Crystal	Space group	Theory	Result
triclinic C11H14BrNO2	No. 2	r²SCAN+rVV10	2p orbital population per N atom (occupied states) 3.8; centroid of the occupied N 2p PDOS (E_VBM = 0) -4.95 eV; 4p orbital population per Br atom (occupied states) 5.0; centroid of the occupied Br 4p PDOS (E_VBM = 0) -2.03 eV
orthorhombic In5Pt3Ba2	No. 72	r²SCAN	5p orbital population per In atom (occupied states) 2.2; indium 5p band centre (filled states only, Fermi level at zero) -2.88 eV
monoclinic RuTl3Br2F6	No. 12	r²SCAN	6s orbital population per Tl atom (occupied states) 1.9; thallium 6s band centre (filled states only, Fermi level at zero) -3.76 eV; 6p orbital population per Tl atom (occupied states) 0.5; thallium 6p band centre (filled states only, Fermi level at zero) -2.71 eV; 4d orbital population per Ru atom (occupied states) 5.3; ruthenium 4d band centre (filled states only, Fermi level at zero) -5.92 eV
C10H8Ag3ClN2O4S2	C2/c	r²SCAN+rVV10	4d orbital population per Ag atom (occupied states) 9.8; centroid of the occupied Ag 4d PDOS (E_VBM = 0) -3.18 eV; 2p orbital population per C atom (occupied states) 2.6; centroid of the occupied C 2p PDOS (E_VBM = 0) -5.71 eV; 2p orbital population per O atom (occupied states) 4.7; centroid of the occupied O 2p PDOS (E_VBM = 0) -4.55 eV